Computed values

monoclinic Bi1 Sb3 Te6 (Pm, monoclinic)
functional: DFT (LDA)
volume: 32.2 Å³/atom

triclinic C6 Ge1 Si5 Sn2 (P1, triclinic), neutral Ge interstitial, 28 atoms per supercell
functional: DFT (LDA)
density of states within about 0.4 eV of the Fermi level: 0.131 states/eV per atom

Y2Ni2Ga (Immm)
functional: MACE-MPA-0 (machine-learned potential)
formation energy: -0.58 eV/atom

tetragonal ScZr₄Ru₅ intermetallic (P4/mmm, tetragonal), (110)-oriented surface, 9.1 Å thin film
functional: vdW-DF-cx
density of states within about 0.2 eV of the Fermi level: 0.890 states/eV per atom

Pd14CuBi (Amm2), neutral Pd vacancy (site 5 of 7), 32-atom cell
functional: DFT-r2SCAN
density of states within about 0.4 eV of the Fermi level: 1.269 states/eV per atom

hexagonal Ge1 Si1 (P6₃mc, hexagonal), neutral Ge monovacancy (site 1 of 3), supercell of 36 atoms, under germanium-rich conditions
functional: DFT-r2SCAN
remark: doubtful
formation energy: 3.56 eV

monoclinic N4 Si2 Sn1 (Pm, monoclinic), Sb replacing Si (site 3 of 4), 1 out of 8
functional: DFT (LDA)
net spin moment of the cell: 1 μB
largest spin moment on one atom: 0.411 μB

Zr₂ZnIn intermetallic, film with its surfaces parallel to the (100) planes, thickness ≈ 11 Å, indexed as {110} in the underlying tetragonal cell, Sn substituted for the outermost In
functional: optPBE-vdW
density of states within about 0.2 eV of the Fermi level: 0.894 states/eV per atom

hexagonal tantalum niobium vanadium nitride (Ta₂Nb₃VN₆) (P6̄m2, hexagonal)
functional: DFT-r2SCAN
density of states within about 0.4 eV of the Fermi level: 0.247 states/eV per atom

orthorhombic As1 Hg1 Sb1 Sr2 (Cmc2₁, orthorhombic), (100)-oriented surface, 9.2 Å thin film
functional: TASK
electron affinity: 2.14 eV

rhombohedral Ti₄Ru intermetallic (R3̄m, rhombohedral)
functional: TM
remark: doubtful: it includes the strain energy of another functional's geometry
formation energy: -0.31 eV/atom

Rb2CaCdF6 (Fm-3m), Al substituting for Cd, 1 in 4
functional: DFT-r2SCAN
lattice constant a: 8.834 Å
mean distance from the doped site to its 6 nearest neighbours: 1.858 Å
change in volume per atom: -0.988 %

orthorhombic titanium ruthenium phosphide (TiRu₃P₂) (Pmc2₁, orthorhombic)
functional: DFT-PBEsol
formation energy: -0.83 eV/atom

monoclinic Al1 Ga3 N3 P1 (Pm, monoclinic), Zn replacing Ga (site 1 of 3), 1 out of 12
functional: DFT-r2SCAN
remark: doubtful
net spin moment of the cell: 0.259 μB
largest spin moment on one atom: 0.038 μB

monoclinic Ge1 In1 Te3 (P2₁/m, monoclinic), (010)-oriented surface, 6.4 Å thin film
functional: r²SCAN+D3(BJ)+SOC
remark: doubtful
density of states within about 0.2 eV of the Fermi level: 0.485 states/eV per atom

orthorhombic TiNi₂CuAl₂ intermetallic (Amm2, orthorhombic), (010)-oriented surface, 8.5 Å thin film
functional: DFT-r2SCAN
work function: 4.53 eV

tetragonal Fe₈Zn intermetallic (I4/mmm, tetragonal), neutral B interstitial defect, 27 atoms per supercell
functional: DFT-r2SCAN
density of states within about 0.4 eV of the Fermi level: 0.571 states/eV per atom
spin polarisation near the Fermi level: -42.35 %
largest spin moment on one atom: 2.841 μB

Mg3La2Zn3 (R3m), (11-20) surface, 7.5 Å film
functional: WC
remark: doubtful: it includes the strain energy of another functional's geometry
surface energy: 1.16 J/m2

monoclinic Br2 F1 K1 Sn1 (P2₁/m, monoclinic), atomically thin sheet, 2-layer-thick film
functional: DFT (LDA)
electron effective mass: 0.47 m_e

trigonal aluminum carbide (Al₂C) (P3̄m1, trigonal), (112̄0)-oriented surface, 4.6 Å thin film
functional: DFT-r2SCAN
mean distance to the nearest neighbour: 1.992 Å
distance between the film's outermost nuclei: 3.092 Å
shortest distance between two atoms: 1.974 Å

tetragonal hafnium nickel aluminum antimonide (Hf₂Ni₂AlSb) (I4̄2d, tetragonal), (100)-oriented surface, 10.5 Å thin film
functional: EV93
work function: 3.53 eV

monoclinic V₄W₅ intermetallic (C2/m, monoclinic)
functional: HSE03
calculated band gap: 0.00 eV

trigonal Cd6 S1 Se5 (P31m, trigonal)
functional: DFT-PBEsol
shear modulus (Hill average): 15.24 GPa
Young's modulus (Hill average): 41.78 GPa
elastic constant C11: 75.13 GPa
elastic constant C12: 45.94 GPa
elastic constant C13: 39.02 GPa
elastic constant C33: 84.58 GPa

η-AuSn4 (Ccce)
functional: HSEsol
calculated band gap: 0.00 eV

baddeleyite-type titanium(IV) oxide (P2₁/c, monoclinic), Y replacing Ti, 1 out of 8
functional: vdW-DF3-opt1
remark: doubtful: it includes the strain energy of another functional's geometry
substitution energy: 1.56 eV

tetragonal Au₂AgIn intermetallic (I4̄m2, tetragonal), (100)-oriented surface, 4.1 Å thin film
functional: PET-OMAD-S (machine-learned potential)
surface energy: 0.98 J/m2

CaPdSeO6 (P312), (11-20) surface, 10.0 Å film
functional: MS-PBEl
electron affinity: 5.38 eV

tetragonal Cd1 Pb2 S2 Se1 (I4/mmm, tetragonal)
functional: BEEF-vdW
density of states within about 0.4 eV of the Fermi level: 0.115 states/eV per atom

monoclinic zirconium(IV) selenide (ZrSe₂) (C2/m, monoclinic), Cl replacing Se, 1 out of 24
functional: rVV10
calculated widest gap near the Fermi level: 0.314 eV
calculated gap between filled and empty levels: 0.000 eV
experiment: undoped ZrSe2 (1T, P-3m1): band gap = 1.1 eV

NbVO5 (Pnma), In substituting for V, 1 in 4
functional: BEEF-vdW
largest spin moment on one atom: 0.449 μB

Ag5Al2 (R-3m), (10-11) surface, 5.0 Å film
functional: DFT-PBEsol
remark: doubtful: the cells may differ in a second way, such as a distortion that only some of them made, so their differences needn't come from the stated change
surface energy: 1.06 J/m2

cubic magnesium scandium oxide (Mg₂Sc₆O) (Fm3̄m, cubic)
functional: MACE-MPA-0 (machine-learned potential)
shear modulus (Hill average): 31.41 GPa
Young's modulus (Hill average): 82.13 GPa
elastic constant C11: 86.48 GPa
elastic constant C12: 63.25 GPa
elastic constant C44: 59.53 GPa
Poisson's ratio (Hill average): 0.307